First-principles data

## inverse spinel MgGa2O4 (Imma)
r2SCAN meta-GGA results
enthalpy of formation: -2.38 eV atom⁻¹

## MgTi6N8 (Fm-3m)
r2SCAN meta-GGA results
enthalpy of formation: -1.64 eV atom⁻¹

## K2Sn2O3 (R32)
r2SCAN+rVV10 results
enthalpy of formation: -1.63 eV atom⁻¹

## RhTeBr (Pmmn)
r2SCAN+rVV10 results
enthalpy of formation: -0.50 eV atom⁻¹

## Ti<sub>2</sub>TaAu<sub>3</sub>C<sub>2</sub> (R-3m)
r2SCAN meta-GGA results
enthalpy of formation: -0.65 eV atom⁻¹

## Cu2Nb4O11 (P1)
r2SCAN meta-GGA results
enthalpy of formation: -2.41 eV atom⁻¹

## Cs<sub>2</sub>Rb (P4<sub>2</sub>/mnm)
r2SCAN meta-GGA results
enthalpy of formation: 0.00 eV atom⁻¹

## ScHf<sub>3</sub>N<sub>4</sub> (Pm-3m)
r2SCAN meta-GGA results
enthalpy of formation: -2.01 eV atom⁻¹